Simulation summary

formula & symmetry & system & theory & remark & result \\
\hline
MgPt7Ge2Bi2 & Fmmm & Ga substituting for Ge, 1 in 4 & optB88-vdW & doubtful: it includes the strain energy of another functional's geometry & substitutional energy 0.07 eV \\
Pb6S5Te & C2/m & - & PET-OMAD-S (machine-learned potential) & - & cell volume per atom 27.0 A^3/atom \\
NaYP2S6 & P-1 & - & HSE & - & computed max. energy gap near E$_F$ 3.568 eV; computed energy of the lowest unoccupied state relative to the highest occupied state 3.568 eV \\
Zr2S & P-3m1 & - & GFN1-xTB (tight binding) & - & DOS within ~0.4 eV of E$_F$ 4.108 states/eV per atom \\
WNi$_3$ & Pm$\bar{3}$n & - & SevenNet-l3i5 (machine-learned potential) & - & formation energy -0.02 eV/atom \\
Ni2Ge & P63/mmc & Be substituting for Ni (14-fold site), 1 in 24 & GGA-PBEsol & - & substitutional energy 0.19 eV \\
SrTl & - & film, in (110) orientation,, about 8 Å thick, with Ba for the outermost Sr & GGA-PBEsol & - & average nearest-neighbor distance 3.459 Å; out-of-plane distance between the outermost atoms 6.046 Å; shortest interatomic distance between a substituted site and the remainder of the film 3.491 Å \\
YTaN$_2$O & Pmc2$_1$ & - & r2SCAN+D3(BJ) & doubtful & conduction-band effective mass 1.01 m_e \\
In$_2$Ga$_2$AsSb$_3$ & Pm & P atom occupying a Sb lattice site (site 3 of 3), 1 in 12 & HSE & - & computed energy of the lowest unoccupied state relative to the highest occupied state 0.043 eV \\
La$_2$PbI$_2$ & P$\bar{3}$m1 & neutral Pb antisite on the La site, 35-atom cell & HSE06+D3(BJ) & - & computed max. energy gap near E$_F$ 0.504 eV; computed energy of the lowest unoccupied state relative to the highest occupied state 0.000 eV \\
MnPt$_2$Al$_4$ & R$\bar{3}$m & neutral interstitial Al, 28-atom cell & PBEsol+DMFT & - & largest lasting magnetic moment of any d shell in the paramagnetic regime 2.484 μB; largest instantaneous d-shell magnetic moment 2.896 μB \\
Zn$_5$Se$_2$Te$_3$ & Imm2 & (100)-oriented surface, 6.3 Å film & HSE & - & computed E$_g$ (direct) 2.710 eV \\
Na$_3$Sr$_3$Sb$_2$Bi & P$\bar{6}$2m & (10$\bar{1}$0)-oriented surface, 7.1 Å film & r²SCAN & - & ionization potential (IP) 3.07 eV \\
Sn2F3Cl & P213 & neutral Cl vacancy, 24-atom cell, from the pure elements & r²SCAN & - & ΔE$_f$ 3.76 eV \\
Ga$_6$AlP$_3$As$_4$ & Cm & Ti atom occupying a Ga lattice site (site 3 of 6), 1 in 18 & HISS & doubtful & computed max. energy gap near E$_F$ 2.089 eV; computed energy of the lowest unoccupied state relative to the highest occupied state 2.089 eV \\
Sn3Ge3Si10 & Cm & Ga substituting for Ge (site 1 of 3), 1 in 6 & GGA-PBEsol & - & substitutional energy 0.14 eV \\
CaPtGe & Imm2 & (100) surface, 4.3 Å film & r²SCAN & - & surface formation energy 1.02 J/m2 \\
Ag$_2$In$_2$Sn & P4/mbm & (101)-oriented surface, 7.6 Å film & r²SCAN & doubtful & DOS within ~0.2 eV of E$_F$ 0.316 states/eV per atom \\
CoNi5S8 & I-4m2 & neutral Ni vacancy (4-fold site), 28-atom cell & GGA-PBEsol & - & DOS within ~0.4 eV of E$_F$ 0.542 states/eV per atom \\
In$_5$Ga$_3$As$_8$ & Pm & Sn atom occupying an As lattice site (site 4 of 8), 1 in 16 & r²SCAN & - & a-axis length 7.312 Å; b lattice parameter 4.201 Å; cell length c 14.09 Å; average of the 4 shortest interatomic distances from the doping site 2.732 Å; ΔV/V (per-atom volumes) 1.571 % \\
Ca2MnBiO6 & C2/m & (010) surface, 8.3 Å film & r²SCAN & not the ground state & surface formation energy 1.12 J/m2 \\
Pt$_3$In$_8$Ga & Pm$\bar{3}$m & neutral In antisite on the Pt site, 24-atom cell & r²SCAN & - & DOS within ~0.4 eV of E$_F$ 0.293 states/eV per atom \\
Ta$_2$Mo$_3$ & R$\bar{3}$m & (0001)-oriented surface, 4.6 Å film & GGA-PBEsol & - & DOS within ~0.2 eV of E$_F$ 1.282 states/eV per atom \\
Rb$_2$CdFCl$_3$ & Immm & - & HSE & - & a-axis length 4.473 Å; b lattice parameter 5.257 Å; cell length c 16.78 Å; volumetric mass density 3.441 g/cm^3; average nearest-neighbor distance 2.710 Å; minimum distance between any two atoms 2.237 Å \\
MnAlSi & I4mm & - & SevenNet-0 (machine-learned potential) & - & cell volume per atom 12.3 A^3/atom \\
BaTi$_5$O$_{11}$ & P2$_1$/c & neutral vacancy on the Ti sublattice (site 3 of 5), 68-atom cell & DD-PBE0 & doubtful & computed max. energy gap near E$_F$ 1.889 eV \\
Ti2MoRu & P4/mmm & neutral Ru vacancy, 32-atom cell, from the pure elements & GGA-PBEsol & - & ΔE$_f$ 3.24 eV \\
Au$_8$Al & I4/mmm & - & PBEsol+D3(BJ) & - & DOS within ~0.4 eV of E$_F$ 0.295 states/eV per atom \\
RuPt & R-3m & (10-11) surface, 7.0 Å film & PET-OMat-S (machine-learned potential) & - & surface formation energy 2.37 J/m2 \\
AgBi$_2$F$_8$ & C2/m & (110)-oriented surface, 3.5 Å film & GGA-PBEsol & - & WF 6.59 eV \\
Ga$_4$Al$_2$PSb$_5$ & P3m1 & Mg atom occupying a Ga lattice site (site 4 of 4), 1 in 12 & HSE & - & computed max. energy gap near E$_F$ 0.444 eV; computed energy of the lowest unoccupied state relative to the highest occupied state 0.000 eV \\
ilmenite-type ZnSnO3 & R-3 & (0001) surface, 4.7 Å film & r²SCAN & - & electron affinity 3.77 eV \\